Simulation summary

## freestanding (101)-oriented tetragonal HfO2 (P42/nmc) thin film with a thickness of 6 cation layers, Miller indices referred to a 3.6 × 3.6 × 5.2 Å cell, 2 H2O adsorbed per 45 Å² surface cell on each side
PBEsol on r2SCAN+rVV10 geometries results
remark: not checked against measurements; it may have no barrier to the lower form; only metastable
relative energy ΔE taking the bulk m-phase (P21/c) and isolated H2O at 0 K as zero: 178.5 meV per cation